Calculated properties

TcCs2Br6 (Fm-3m), (110) face, film 7.4 angstroms in thickness by DFT (PBEsol) → work function 5.28 eV
Al3RhRu2 (P4/mmm), (110) face, film 6.3 angstroms in thickness by WC → work function 4.72 eV
Cu2RhHf3, (110) surface slab, roughly 9 Å in thickness, corresponding to a {110} face of the cubic parent by rev-vdW-DF2 → work function 4.14 eV
In6Zr5Hf (Immm), (001) face, film 13.2 angstroms in thickness by DFT (PBEsol) → work function 3.95 eV
Al3PdSr (I4mm), (100) face, film 6.5 angstroms in thickness by r2SCAN meta-GGA → work function 3.46 eV
manganese disulfide (R-3m), free-standing 2D crystal, 1-layer-thick film by rVV10+SOC → work function 5.86 eV
Cu4NiPd (P4/mmm), (101) face, film 10.2 angstroms in thickness by BEEF-vdW → work function 4.83 eV
Ni2PdPtFe2 (P4/mmm), (101) face, film 5.1 angstroms in thickness by HSE12s (remark: doubtful: the run may have ended in a false, metastable or unconverged electronic or spin state) → work function 4.26 eV
Sn4CuAuPd2, (10-10) surface slab, about 11 Å thick, with indium in place of the outermost tin by optPBE-vdW → work function 4.21 eV
hcp nickel (P63/mmc), (10-11) face, film 5.6 angstroms in thickness by TASK → work function 4.49 eV [measured: Ni (Fm-3m): work function 5.04 eV]
Ti2GaC MAX phase (P63/mmc), (10-10) surface, 13.2 Å film by HSE06 hybrid DFT → work function 3.74 eV
MoNiAu2 (P4mm), (110) surface, 3.9 Å film by HSE06 hybrid DFT → work function 4.75 eV
Zr2TiAl3 (P63/mmc), (10-10) surface, 4.7 Å film by HSE06 hybrid DFT → work function 3.83 eV
Hf5CN4 (C2/m), (100) face, film 13.9 angstroms in thickness by HSEsol → work function 3.98 eV
GaGeSb (R-3m), (10-11) face, film 14.5 angstroms in thickness by r2SCAN+D3(BJ)+SOC → work function 4.61 eV
NiCoLaP2 (I-4m2), (100) face, film 7.6 angstroms in thickness by r2SCAN+rVV10 → work function 3.97 eV
AlZnFe2 (I-4m2), (100) face, film 7.2 angstroms in thickness by vdW-DF2 → work function 4.15 eV
Zr4HfCN4 (Imm2), (010) face, film 9.1 angstroms in thickness by DFT (PBEsol) → work function 2.41 eV
Pt2ZrSr, (110) surface slab, thickness t ≈ 10 Å (ordered-cell indices), La substitution at the outermost Sr sites by HSE06 hybrid DFT → work function 3.15 eV
Zr4Sb2AsP (P-3m1), (11-20) face, film 5.7 angstroms in thickness by vdW-DF-C09 → work function 3.89 eV
VGa3 (I4/mmm), (100) surface, 7.4 Å film by r2SCAN meta-GGA → work function 4.58 eV
MoWLa2C3 (Cm), (010) face, film 5.1 angstroms in thickness by HSE06 hybrid DFT → work function 2.77 eV
Zr4S5SeTe2 (Pm), free-standing 2D crystal, 1-layer-thick film by DFT-LDA (remark: doubtful) → work function 5.35 eV
CrIr5, (10-10) film, about 12 Å thick ({11-20} on the underlying hexagonal axes), with Rh for the outermost Ir by DFT (PBEsol) → work function 4.58 eV